First-principles data

formula & space group & system & functional & computed bandgap [eV] \\
\hline
Al$_5$As$_4$Sb & Imm2, orthorhombic & - & PBEsol & 0.83 \\
TaPd$_2$Ni & P4/mmm, tetragonal & (001) biaxial strain, ε = -2.4% & r2SCAN+rVV10 & 0.00 \\